Calculations on the (100) facet of Ag2GeS2Te in Imm2, orthorhombic (film 6.2 angstroms in thickness) with optB88-vdW yield an IP of 5.44 eV. With r²SCAN+rVV10, we obtain for the (11-20) facet of CoRhF6 in R-3, rhombohedral (film 5.0 angstroms in thickness) an IP of 7.82 eV. With HSE03, we obtain for the (001) facet of FrCdI3 in C2/m, monoclinic (film 6.1 angstroms in thickness) an IP of 6.65 eV. Calculations on the (110) facet of K2Li2SnTe4 in Fmm2, orthorhombic (film 8.6 angstroms in thickness) with GGA-PBEsol yield an IP of 5.58 eV. With HISS, we obtain for the (010) facet of K2AgVS4 in Fddd, orthorhombic (film 9.6 angstroms in thickness) an IP of 5.68 eV. Calculations on the (010) facet of double perovskite La2CoPtO6 (film 11.6 angstroms in thickness) with r²SCAN (remark: doubtful) yield an IP of 5.14 eV. With SG4, we obtain for a two-dimensional structure of HgPF6Br (remark: doubtful) an IP of 9.79 eV. Calculations on the (010) facet of K4ThO4 in C2/m, monoclinic (film 5.6 angstroms in thickness) with HSE06 yield an IP of 2.97 eV. Calculations on a two-dimensional structure of Mn2GeBr6 in C2/m, monoclinic (1L) with r²SCAN+rVV10 yield an IP of 6.52 eV. With HSE06, we obtain for the (110) facet of CdO in I4/mcm, tetragonal (film 10.8 angstroms in thickness) an IP of 5.45 eV. With GGA-PBEsol, we obtain for the (010) facet of In2GaAl2As5 in Imm2, orthorhombic (film 8.3 angstroms in thickness) an IP of 5.06 eV. Calculations on the (101) surface of BaPbCl4 in P4/mmm (12.2 Å film) with HSE06 yield an IP of 7.72 eV. Calculations on the (100) facet of Ge3Si2C in I-4m2, tetragonal (H-terminated 3.7 Å slab) with HSE06 yield an IP of 4.86 eV. With HSE06, we obtain for the (11-20) facet of Mg2Zn3S4Te in R3m, rhombohedral (film 7.9 angstroms in thickness) an IP of 6.18 eV. With r²SCAN, we obtain for the (10-10) facet of CaAgBi in P6_3mc, hexagonal (film 4.2 angstroms in thickness) an IP of 4.17 eV. With HSEsol, we obtain for the (11-20) facet of MgCd2Se2Te in P3m1, trigonal (film 6.6 angstroms in thickness) an IP of 6.14 eV. With LDA, we obtain for the (001) facet of KZrF5 in Immm, orthorhombic (film 13.7 angstroms in thickness) an IP of 9.24 eV. With r²SCAN+D3(BJ), we obtain for a sheet of PdCuBr6 in C2/m (2 layers) an IP of 6.56 eV. With LDA, we obtain for the (100) facet of Al2PAs in Pmn2_1, orthorhombic (film 5.9 angstroms in thickness) an IP of 5.81 eV. Calculations on the (11-20) surface of GaBN2 in P3m1 (8.6 Å film) with GGA-PBEsol yield an IP of 5.21 eV. With GGA-PBEsol, we obtain for the (100) surface of Cd3Zn2SeTe4 in Imm2 (8.8 Å film) an IP of 5.23 eV. With GGA-PBEsol, we obtain for the (11-20) facet of NaAcTe2 in R-3m, rhombohedral (film 4.7 angstroms in thickness) an IP of 4.94 eV. Calculations on the (100) facet of CsAsF4 in C2, monoclinic (film 11.4 angstroms in thickness) with WC yield an IP of 6.87 eV. With HSE06, we obtain for the (001) facet of barite (BaSO4) (film 7.1 angstroms in thickness) an IP of 7.86 eV.